* amorphous InGaZnO4, O atom (neighbours Ga at 1.83 Å (which has 4 O), Zn at 1.94 Å (5 O), Zn at 2.05 Å (6 O), In at 2.61 Å (6 O)), defect-free, quenched sample 7, 1 eV broadening, energy scale calibrated to ZnO's measured peak: LAK with a full core hole on r²SCAN geometries (remark: not checked against measurements; a learned potential made the glass) O K-edge absorption intensity at the top of peak 1 of 4 (as a cross section) 0.85 Mb, O K-edge XANES peak height (absolute cross section, 2nd of 4 peaks) 0.87 Mb, σ_peak (O K-edge XAS, peak 3 of 4) 0.71 Mb, O K-edge absorption cross section at the 4th of 4 peaks 0.36 Mb